First-principles data

Crystal & Case & Method & Remark & Initial-state Zn 1s binding-energy shift (relative to its element's mean in the defect-free film) [eV] & Initial-state Zn 1s binding-energy shift (relative to the same atom without the defect) [eV] \\
\hline
low-density amorphous InGaZnO4 (5.24 g/cm³) & Zn atom (bonded to 4 O; 3.28 Å from the defect) at an O vacancy (charge +2; the missing O was bonded to 3 In and 1 Zn; nearest metals In at 2.4 Å, In at 2.6 Å, Zn at 2.8 Å, In at 3.2 Å and Zn at 3.3 Å) & DFT (r2SCAN) & not checked against measurements; a learned potential made the glass; includes a lasting rearrangement of the glass; without the cell's charged background, about 0.2 eV higher per unit of positive charge; with the core hole its sign may differ & -0.36 & -0.29 \\
amorphous In-Ga-Zn-O (In:Ga:Zn = 1:1:2) & Zn atom (bonded to 4 O; 3.82 Å from the defect) at an O vacancy holding one H (charge +1; as H on metal; the missing O was bonded to 1 In and 3 Zn; nearest metals Zn at 1.8 Å, In at 2.1 Å, Zn at 2.3 Å, Zn at 2.5 Å and Zn at 3.6 Å) & DFT (r2SCAN) & not checked against measurements; a learned potential made the glass; without the cell's charged background, about 0.2 eV higher per unit of positive charge; with the core hole its sign may differ & 0.06 & 0.12 \\
amorphous In-Zn oxide (In:Zn = 1:5) & Zn atom (bonded to 4 O; 2.66 Å from the defect) at interstitial H (charge +1; as a hydroxyl; nearest metals Zn at 2.4 Å, Zn at 2.5 Å, Zn at 2.5 Å, Zn at 2.6 Å and Zn at 2.7 Å) & DFT (r2SCAN) & not checked against measurements; a learned potential made the glass; includes a lasting rearrangement of the glass; without the cell's charged background, about 0.2 eV higher per unit of positive charge; with the core hole its sign may differ & 0.34 & 0.24 \\
amorphous In-Ga-Zn oxide (In:Ga:Zn = 1:3:2) & Zn atom (bonded to 5 O; 3.94 Å from the defect) at an O vacancy holding one H (charge -1; as H on metal; the missing O was bonded to 1 In and 2 Ga; nearest metals Ga at 1.8 Å, Ga at 2.0 Å, Ga at 2.8 Å, In at 3.0 Å and Zn at 3.3 Å) & DFT (r2SCAN) & not checked against measurements; a learned potential made the glass; metals trap two of the electrons, and in HSE06 such forms are almost never as stable as charge +1; includes a lasting rearrangement of the glass; without the cell's charged background, about 0.2 eV higher per unit of positive charge; with the core hole its sign may differ & -0.27 & -0.64 \\
In-Zn-O in the amorphous phase (In:Zn at. ratio 1:3) & Zn atom (bonded to 3 O; to 5 O without the defect; 2.44 Å from the defect) at interstitial H (charge -1; as a hydroxyl; nearest metals Zn at 2.3 Å, Zn at 2.4 Å, Zn at 2.5 Å, Zn at 2.7 Å and Zn at 2.9 Å) & DFT (r2SCAN) & not checked against measurements; a learned potential made the glass; it may ionize in a larger cell; metals trap two of the electrons, and in HSE06 such forms are almost never as stable as charge +1; includes a lasting rearrangement of the glass; without the cell's charged background, about 0.2 eV higher per unit of positive charge; with the core hole its sign may differ & 0.43 & 0.81 \\
amorphous In-Ga-Zn-O (In:Ga:Zn = 1:1:4) & Zn atom (bonded to 4 O; 3.87 Å from the defect) at an O vacancy (charge +2; the missing O was bonded to 1 In, 1 Ga and 2 Zn; nearest metals Ga at 2.0 Å, Zn at 2.1 Å, Zn at 2.6 Å, In at 2.7 Å and Zn at 3.2 Å) & DFT (r2SCAN) & not checked against measurements; a learned potential made the glass; includes a lasting rearrangement of the glass; without the cell's charged background, about 0.2 eV higher per unit of positive charge; with the core hole its sign may differ & 0.04 & 0.28 \\